Crystal, Space group, Case, Functional, Remark, Result
ClO₆RhSr, "P312, trigonal", -, hybrid DFT (HSE06), doubtful: two programs disagree under PBEsol, atomic volume 12.3 Å³ per atom
Au₆InSn, "Cmmm, orthorhombic", shear strain of +2.25% between the [100] and [010] directions, rSCAN, -, density of electronic states g(E) within roughly 0.2 eV on either side of the Fermi level 0.345 states/eV per atom
ZnSiN2, R-3m, on the lattice of ZnCN2, rSCAN, -, calculated energy band gap 0.00 eV
Cu₂O₃S, "P2₁/c, monoclinic", "(010) plane strained biaxially by +1.6%, remaining dimensions unchanged", DFT (r2SCAN), -, calculated energy band gap 2.01 eV
AgNb₈, "I4/mmm, tetragonal", -, SevenNet-0 (machine-learned potential), without LO-TO splitting, highest optical phonon frequency at Γ 159 cm^-1
Ge₂P₂Sr, "R-3m, rhombohedral", -1.5% [0001] uniaxial strain, DFT (LDA), -, density of electronic states g(E) within roughly 0.2 eV on either side of the Fermi level 0.065 states/eV per atom
Al₂GaIn₃Sb₆, "Cm, monoclinic", "Cm site ordering, fraction of unlike pairs = 50%", DFT-PBEsol, -, relative energy vs. Pm ordering 0.134 meV/atom
Cr₅RbS₈, "C2/m, monoclinic", -, hybrid DFT (HSE06), -, calculated energy band gap 1.69 eV